Simulation summary

PBEsol, with HSE06's band energies gives AgScO2 (P63/mmc) (carriers: electrons) an acoustic phonons' share of the electrons' resistance, to the nearest 5% of 15 % and an electrons' density-of-states mass on HSE06's bands of 0.77 mₑ.
PBEsol, with HSE06's band energies gives hexagonal InGaO3 (#194) an acoustic phonons' share of the electrons' resistance, to the nearest 5% of 0.00 %, a momentum relaxation time of electrons of 50 fs, an electron mobility from full matrix elements, along the best axis of 380 cm²/(V s), a size of the Seebeck coefficient with 10¹⁸ electrons per cm³, by that model of 260 μV/K, an electrons' density-of-states mass on HSE06's bands of 0.24 mₑ and an electron mobility in the basal plane, where the crystal is tetragonal, trigonal or hexagonal of 380 cm²/(V s).
PBEsol, with HSE06's band energies gives Nd2O3 (#164) (carriers: electrons) an acoustic phonons' share of the electrons' resistance, to the nearest 5% of 0.00 % and an electrons' density-of-states mass on HSE06's bands of 1.22 mₑ.